{"formula": "Ru2ZnAl3", "sg": "P4/mmm, no. 123", "case": "Ag-for-Zn substitution, site fraction 1/4", "xc": "AM05", "remark": "doubtful: it includes the strain energy of another functional's geometry", "substitution energy [eV]": 0.2}
{"formula": "TiWB2", "sg": "Pmc21", "case": "neutral B interstitial, 32-atom cell", "xc": "HSE06", "density of states within about 0.4 eV of the Fermi level [states/eV per atom]": 0.172}
{"formula": "MgHfZn(100) slab", "sg": "P4/nmm, no. 129", "case": "d_slab = 6.4 Å", "xc": "rev-vdW-DF2", "work function [eV]": 3.8}
{"formula": "RuNi2Cu2", "sg": "R-3m, no. 166", "xc": "PBEsol", "density of states within about 0.2 eV of the Fermi level [states/eV per atom]": 0.880, "shear modulus (Hill average) [GPa]": 96.88, "Young's modulus (Hill average) [GPa]": 253.2, "elastic constant C11 [GPa]": 388.4, "elastic constant C12 [GPa]": 152.5, "elastic constant C13 [GPa]": 129.1}
{"formula": "AuIn2", "sg": "Fm-3m, no. 225", "case": "Hg-for-Au substitution, site fraction 1/8", "xc": "r2SCAN-L", "density of states within about 0.4 eV of the Fermi level [states/eV per atom]": 0.330}
{"formula": "Pt5AgSi", "sg": "P4/mmm, no. 123", "case": "As-for-Si substitution, site fraction 1/4", "xc": "HSE06", "density of states within about 0.4 eV of the Fermi level [states/eV per atom]": 0.527}
{"formula": "Sc5As3", "sg": "P63/mcm, no. 193", "case": "neutral Sc vacancy (8-fold site), 48 atoms/cell", "xc": "HSE06", "density of states within about 0.4 eV of the Fermi level [states/eV per atom]": 0.531}
{"formula": "In4GaAs3Sb2(010) slab", "sg": "Cm, no. 8", "case": "d_slab = 8.7 Å", "xc": "r²SCAN", "ionization potential [eV]": 5.0}
{"formula": "Ir4Co5(100) slab", "sg": "I4/mmm, no. 139", "case": "d_slab = 7.7 Å", "xc": "PBEsol", "calculated band gap [eV]": 0.0}
{"formula": "TiPt12In3", "sg": "P4/mmm, no. 123", "case": "neutral In vacancy (site 2 of 2), vs. pure elements, 32 atoms/cell", "xc": "MACE-MPA-0 (machine-learned potential)", "formation energy [eV]": 2.5}
{"formula": "CoAu2CuSn4", "sg": "P3m1", "case": "(11-20) surface, 4.1 Å film", "xc": "PBEsol", "work function [eV]": 4.3}
{"formula": "WAlO4", "sg": "C2/m, no. 12", "case": "Hf-for-W substitution, site fraction 1/8", "xc": "HSE06", "substitution energy [eV]": -3.6}
{"formula": "UBi2O6(11-20) slab", "sg": "P-3m1, no. 164", "case": "d_slab = 5.8 Å", "xc": "r²SCAN", "electron affinity [eV]": 4.2}
{"formula": "La4Te3S5", "sg": "P2, no. 3", "xc": "PET-OMAD-S (machine-learned potential)", "formation energy [eV/atom]": -1.5}
{"formula": "HgZn3Se4(11-20) slab", "sg": "P3m1, no. 156", "case": "d_slab = 8.1 Å", "xc": "r2SCAN+SOC", "remark": "doubtful: it includes the strain energy of another functional's geometry", "surface energy [J/m2]": 0.3}
{"formula": "BaMnPF", "sg": "P4/nmm", "xc": "PBEsol+DMFT", "calculated band gap [eV]": 1.6}
{"formula": "CsTlCu2Cl4(010) slab", "sg": "I222, no. 23", "case": "d_slab = 11.9 Å", "xc": "LDA", "ionization potential [eV]": 5.9}
{"formula": "Hf2Sn(100) slab", "sg": "I4/mcm, no. 140", "case": "d_slab = 13.6 Å", "xc": "r²SCAN", "surface energy [J/m2]": 2.1}
{"formula": "TiNbSb", "sg": "P4/nmm, no. 129", "xc": "r2SCAN+SOC", "volume [Å³/atom]": 19}
{"formula": "Sr2CdAs2(100) slab", "sg": "Cmc21, no. 36", "case": "d_slab = 4.4 Å", "xc": "HSE06", "ionization potential [eV]": 3.4}
{"formula": "Ru5Co7", "sg": "P3m1", "xc": "HSE06", "density of states within about 0.4 eV of the Fermi level [states/eV per atom]": 0.491, "spin polarisation near the Fermi level [%]": -5.02, "largest spin moment on one atom [μB]": 2.264}
{"formula": "SmRh2Si2", "sg": "Fmmm", "xc": "HSE06", "remark": "doubtful", "calculated band gap [eV]": 0.0}
{"formula": "B8 aluminium phosphide", "case": "Te-for-P substitution, site fraction 1/18", "xc": "PET-MAD-S 1.6 (machine-learned potential)", "substitution energy [eV]": 0.3}
{"formula": "Ba3Rh2O7", "sg": "I4/mmm", "xc": "PBEsol", "density of states within about 0.4 eV of the Fermi level [states/eV per atom]": 0.699, "spin polarisation near the Fermi level [%]": -16.37, "largest spin moment on one atom [μB]": 0.451}
{"formula": "La2Au2Al", "sg": "P4/mbm", "xc": "r²SCAN", "volume [Å³/atom]": 26}
{"formula": "Zr6RuIn", "sg": "R-3, no. 148", "xc": "PBEsol", "remark": "without LO-TO splitting", "highest zone-center phonon [cm-1]": 231}
{"formula": "CoPt4Ni3Si4", "sg": "Pm, no. 6", "case": "neutral Pt vacancy (12-fold site), 24 atoms/cell", "xc": "r²SCAN", "density of states within about 0.4 eV of the Fermi level [states/eV per atom]": 0.301}
{"formula": "VSn2O6", "sg": "C2/m, no. 12", "xc": "PBEsol", "formation energy [eV/atom]": -1.9}
{"formula": "H4MnPO5F", "sg": "P-1, no. 2", "case": "neutral H vacancy (site 4 of 4), 24 atoms/cell", "xc": "rVV10", "net spin moment of the cell [μB]": 9, "largest spin moment on one atom [μB]": 4.304}
{"formula": "Cs2TlMnCl6(110) slab", "sg": "Fm-3m, no. 225", "case": "d_slab = 7.5 Å", "xc": "HSE12s", "remark": "doubtful: this k-mesh is coarse for a metal", "electron affinity [eV]": 5.6}
{"formula": "bowieite (rhodium sesquisulfide)", "case": "(010) surface plane, d_slab = 8.9 Å", "xc": "HISS", "remark": "doubtful: it includes the strain energy of another functional's geometry", "surface energy [J/m2]": 1.4}
{"formula": "Ti3Rh2In3", "sg": "P-62m, no. 189", "case": "Hf-for-Ti substitution, site fraction 1/9", "xc": "MACE-MPA-0 (machine-learned potential)", "substitution energy [eV]": -0.1}